Computed values

Task: estimate the r2SCAN result for a nearest-neighbor S_O–Sn_Hf pair in monoclinic hafnium dioxide (space group #14) (charge -2, on the O site with 3 Hf at 2.04 to 2.14 Å).
Answer: Bader charge of one O atom 5.3 Å from the defect center -1.29 e

Q: What does r2SCAN give for a nearest-neighbor Hf_Zr–Sc_Zr pair in baddeleyite (zirconium oxide) (charge -1, atom: O with 2 Zr at 2.13 to 2.24 Å, 1 Hf at 2.20 Å and 1 Sc at 2.21 Å, 2.2 Å from the defect)?
A: The O Bader charge q (ground state) is -1.36 e and the Δq_Bader(O) relative to the pristine bulk is 0.00 e.

Task: estimate the r²SCAN on r²SCAN+rVV10 geometries result for a surface O atom (bonded to H and Si, and to In of the adsorbate; donating an H bond to O; 0.2 Å below the adsorbate-free surface's top heavy atom) beside the adsorbed product of the step O-H* + InMe3 → O-InMe2* + CH4 on α-quartz SiO2(0001) with 9.7 geminal silanols per nm² (coverage 0.70 per nm²) (remark: the product may have lower forms).
Answer: ground-state QTAIM charge of O -1.51 e and atoms-in-molecules (AIM) charge on O with the core vacancy present and its charge counted -0.89 e